| crystal | symmetry | functional | result |
|---|---|---|---|
| PtSe2Te2V | P-3m1, trigonal | r2SCAN+rVV10 | bulk modulus B0 44 GPa |
| ordered Al0.5Ga0.5N | P2_1/m, monoclinic | r2SCAN+D3(BJ) | volume 13.9 Å^3/atom |